First-principles data

| Compound | Space group | Case | Theory | Remark | Result |
|---|---|---|---|---|---|
| La3Zn2In4 | C2/m | - | vdW-DF3-opt1 | - | DOS within ~0.2 eV of EF 0.699 states/eV per atom |
| orthorhombic Al4NbO10Zr | Amm2 | - | DFT-r2SCAN | - | calculated density 4.278 g/cm³; average distance from each atom to its closest neighbor 1.876 Å; unit-cell edge length a 10.19 Å; b 3.629 Å; cell length c 9.493 Å; average Nb-site bond length (6 nearest neighbors) 2.056 Å |
| CeFe2Al3 | P6/mmm | - | DFT-r2SCAN | not the ground state; doubtful | volume 16.9 Å^3/atom |
| Hf7P3 | P63mc | - | DFT-PBEsol | - | formation energy per atom -0.91 eV/atom |
| tetragonal NbNiSi | P4/nmm | - | PBEsol+DMFT | - | theoretical electronic band gap 0.00 eV |
| hexagonal OZr3 | P6322 | at 20 GPa | DFT-PBEsol | - | DOS within ~0.2 eV of EF 0.590 states/eV per atom |
| orthorhombic HfPtTi2 | Ama2 | - | DFT-HSE06 | - | formation energy per atom -0.62 eV/atom |
| rhombohedral Cl6InTi | R-3 | - | DFT-HSE06 | - | bulk elastic modulus 21 GPa |
| Ni8Al2P | Immm | - | DFT-PBEsol | - | DOS within ~0.4 eV of EF 0.728 states/eV per atom |
| monoclinic AuCuK2Te2 | C2/m | - | DFT (LDA) | - | volume 31.2 Å^3/atom |
| hexagonal CTi | P-6m2 | on the lattice of MoC | DFT (LDA) | doubtful | mean Fermi velocity ⟨vF⟩ 2.937 10⁵ m/s |
| orthorhombic CCrN2V2 | Fmmm | +0.5% biaxial strain in the (001) plane | DFT-HSE06 | - | DOS within ~0.4 eV of EF 0.207 states/eV per atom; spin polarization near EF 10.49 %; maximum atom-resolved spin moment 2.106 μB |